r²SCAN+rVV10//rev-vdW-DF2 gives the reaction cyclo[C(CH)CH(O)CHCCCH]* → CHCCHCCCHCHO* on Ru(10-11) (remark: not checked against measurements) a reaction energy at infinite separation of the adsorbed species of -0.68 eV.
optB88-vdW//rev-vdW-DF2 predicts that the reaction SiCl2* → SiCl* + Cl* on Mo(110) (remark: not checked against measurements) has a reaction energy at infinite separation of the adsorbed species of -1.32 eV.